DFT results

DFT (PBEsol) run on MgHgSe2 (space group P3m1), -0.75% uniaxial strain along [1-100] finished: unit-cell parameter a = 4.271 Å, length of lattice vector c = 6.930 Å, ρ = 5.773 g/cc, average nearest-neighbour interatomic distance = 2.598 Å, minimum first-shell distance around Se = 2.578 Å, maximum first-shell bond length around selenium = 2.658 Å
DFT (PBEsol) run on Ga3AlO6 (space group No. 8) finished: unit-cell parameter a = 12.15 Å, b-axis length = 3.007 Å, length of lattice vector c = 5.777 Å, ρ = 5.386 g/cc, average nearest-neighbour interatomic distance = 1.858 Å, conventional-cell β = 104.0 °
DFT (PBE) run on Pr3Co9Pb3Si2 (space group No. 189) finished: unit-cell parameter a = 9.666 Å, length of lattice vector c = 3.495 Å
r2SCAN meta-GGA run on KGaSe2 (space group I-42d), +0.8% biaxial strain in the (001) plane finished: unit-cell parameter a = 7.334 Å, length of lattice vector c = 8.612 Å, ρ = 3.825 g/cc, average nearest-neighbour interatomic distance = 2.638 Å, minimum first-shell distance around Ga = 2.421 Å, maximum first-shell bond length around gallium = 2.421 Å
DFT (PBE) run on Ge3Si13 (space group No. 8), +2% uniaxial strain along [100] finished: unit-cell parameter a = 26.14 Å, b-axis length = 3.893 Å, length of lattice vector c = 6.747 Å, ρ = 2.832 g/cc, average nearest-neighbour interatomic distance = 2.388 Å, minimum first-shell distance around Si = 2.366 Å
DFT (PBE) run on Pd2Ni2GeSi (space group No. 187) finished: unit-cell parameter a = 4.051 Å, length of lattice vector c = 5.567 Å, ρ = 9.046 g/cc, average nearest-neighbour interatomic distance = 2.462 Å
DFT (PBE) run on SnGeSe2 (space group No. 166), +3% biaxial strain in the (11-20) plane finished: unit-cell parameter a = 4.209 Å, length of lattice vector c = 20.95 Å, ρ = 5.549 g/cc, average nearest-neighbour interatomic distance = 2.910 Å, minimum first-shell distance around Ge = 2.873 Å, maximum first-shell bond length around germanium = 2.948 Å
DFT (PBE) run on InGa3N2As2 (space group No. 6) finished: unit-cell parameter a = 6.169 Å, b-axis length = 3.708 Å, length of lattice vector c = 6.461 Å, ρ = 5.639 g/cc, average nearest-neighbour interatomic distance = 2.125 Å, conventional-cell β = 90.02 °